At the HSE06 on r2SCAN+rVV10 geometries level, P21/c ZrO$_2$ with 6.25% of the cations replaced by Si (-1% biaxial strain relative to the polar phase's (111) plane, lowest-energy orientation for this phase, one Zr$_{30}$Si$_2$O$_{64}$ SQS cell) (remark: not checked against measurements; the monoclinic phase is strongly distorted) shows an energy relative to the polar orthorhombic Pca2_1 film of -12.7 meV per formula unit.